Computed values

bare Al(111) surface, N atom (bonded to 2 C and Ti; one of 2 alike) of intact adsorbed Ti(NMe2)4, coverage 0.91 per nm²
functional: PBEsol ΔSCF on r2SCAN+rVV10 geometries
remark: not checked against measurements; partly dissociated, with a bond stretched by over 18%; the hole is probably overscreened in this small cell
N 1s binding energy shift with respect to N bound to 2 C and one Ti in gas-phase TDMAT (work function of the adsorbate-free surface added): -0.37 eV

Ru(0001) with a quarter monolayer of atomic oxygen adsorbed at hcp hollows in a (2×2) arrangement, N atom (bonded to 2 C and Hf; N-C 1.45 to 1.46 Å, N-Hf 2.06 Å) of intact adsorbed Hf(NEt2)4, coverage 0.57 per nm²
functional: RPBE ΔSCF on r2SCAN+rVV10 geometries
remark: not checked against measurements; a charge-transfer final state, so the main line may lie higher
core-level N 1s binding-energy shift (relative to N bonded to 2 C and Hf in gaseous Hf(NEt2)4, after adding the adsorbate-free surface's work function): -0.31 eV